## Na₄PtAu in I422, #97
PBEsol results
E_form: -0.16 eV/atom

## Cs2NaCoF6 in Fm-3m
r2SCAN+rVV10 results
E_form: -2.81 eV/atom

## GaPSe₃ in R3̄, #148
HSE06+D3 results
E_form: -0.34 eV/atom

## TaWAs₄ in Cm, #8
rev-vdW-DF2 results
E_form: -0.26 eV/atom

## GdIrH₂ in P6₃/mmc, #194
r²SCAN results
E_form: -0.52 eV/atom

## Nb2CN in I41/amd
r²SCAN results
E_form: -0.90 eV/atom

## PrRuRh2B2 in P6222
r2SCAN+rVV10 results
E_form: -0.64 eV/atom

## titanium diantimonide (TiSb₂) in I4/mcm, #140
r²SCAN results
E_form: -0.42 eV/atom

## disodium tellurate (Na₂TeO₄) in Pbam, #55
PBEsol results
E_form: -1.45 eV/atom
experiment: Na2TeO4 (phase not stated): formation enthalpy = -1270.7 kJ/mol (298 K)

## (C₃H₇N₆)₂Cl₂·H₂O in Cmc2₁, #36
r2SCAN+D4 results
E_form: -0.39 eV/atom

## UAl₃C₃ in P6₃/mmc, #194
r²SCAN results
E_form: -0.33 eV/atom

## LaNiSiH in P3m1, #156
r²SCAN results
E_form: -0.67 eV/atom

## RaPbO3 in Pm-3m
r2SCAN+rVV10 results
E_form: -1.93 eV/atom

## TlCrSn2Se6 in C2/m
r2SCAN+rVV10 results
E_form: -0.56 eV/atom

## NaInS₂ in Pmc2₁, #26
r²SCAN results
E_form: -1.06 eV/atom

## sodium tetrachloropalladate(II) (Na₂PdCl₄) in P4/mmm, #123
r²SCAN results
E_form: -1.46 eV/atom